Q: What does r2SCAN meta-GGA give for Ru3Al2B2 in #65?
A: The centroid of the occupied ruthenium d states is -3.38 eV.